{"formula": "BaMn2Sb2O", "sg": "P4/mmm, no. 123", "xc": "PBEsol+DMFT", "maximum dynamically screened moment of a d shell in the paramagnetic state [μ_B]": 3.586, "maximum short-time (τ = 0) d-shell moment [μ_B]": 3.763}
{"formula": "BaGeF6", "sg": "Fm-3m, no. 225", "xc": "PBEsol", "modulus of rigidity (Hill average) [GPa]": 16.23, "Hill-averaged Young's modulus [GPa]": 43.59, "elastic constant C11 [GPa]": 117.0, "elastic constant C12 [GPa]": 11.03, "elastic constant C44 [GPa]": 5.20}
{"formula": "Sr3Hf2PbO9", "sg": "P-3m1, no. 164", "xc": "r²SCAN", "remark": "doubtful", "hole conductivity effective mass (directional harmonic mean) [m₀]": 1.266}
{"formula": "Ir2Cu2Pt", "sg": "C2/m, no. 12", "xc": "r²SCAN", "V/N [Å3/atom]": 14}
{"formula": "rock salt BP", "xc": "r²SCAN", "E_f [eV per atom]": 0.7, "expt.": "BP (phase not stated): formation enthalpy -27.6 kcal/mol, or -0.598 eV/atom (298 K, crystalline, fluorine bomb calorimetry)"}
{"formula": "TiPtAg", "sg": "P4/nmm", "xc": "MACE-MPA-0 (machine-learned potential)", "modulus of rigidity (Hill average) [GPa]": 49.70, "Hill-averaged Young's modulus [GPa]": 133.7, "elastic constant C11 [GPa]": 183.8, "elastic constant C12 [GPa]": 160.7, "elastic constant C13 [GPa]": 99.93, "elastic constant C33 [GPa]": 205.3}
{"formula": "Hf2FeCoAl8", "sg": "I4/mmm, no. 139", "xc": "PBEsol+DMFT", "computed E_gap [eV]": 0.0}
{"formula": "MgZn4S4Se", "sg": "R3m", "xc": "PBEsol", "compression modulus [GPa]": 70}
{"formula": "KLiMgS2", "sg": "I-4m2", "xc": "r²SCAN", "computed E_gap [eV]": 3.8}
{"formula": "Cu2CdPbS2Se2", "sg": "C2, no. 5", "case": "+3.6% shear strain between [010] and [100]", "xc": "SG4", "density of electronic states g(E) within roughly 0.2 eV on either side of the Fermi level [states/eV per atom]": 0.245, "energy difference ΔE with respect to the unstrained lattice [meV per atom]": 2.353, "σ_shear [GPa]": 0.906}
{"formula": "TiRuNi2", "sg": "P4/mmm, no. 123", "xc": "MACE-MPA-0 (machine-learned potential)", "E_f [eV per atom]": -0.4}
{"formula": "Zr2MoS6", "sg": "C2/m, no. 12", "xc": "r²SCAN+rVV10", "frequency of the lowest Γ-point optical mode (negative values denote imaginary frequencies) [cm^-1]": 61.77}